DFT results

At the r2SCAN with semicore states level, an In atom (bonded to 6 O at 2.06 to 2.53 Å) in amorphous InGaZnO_x (In/Ga/Zn molar ratio 3/1/2) (pristine, quenched model 6) (remark: such values missed their lab check, which had only other elements; a learned potential made the glass) shows a quadrupole coupling constant C_Q of ¹¹⁵In of -124 MHz.